When Ta2O5 (tantalum pentoxide) (Cmmm, #65) (+2.25% (001) biaxial strain, out-of-plane dimension fixed) is calculated with GGA-PBE, the energy relative to the unstrained cell is 22.56 meV/atom and the mean in-plane stress, positive in tension is 11.06 GPa.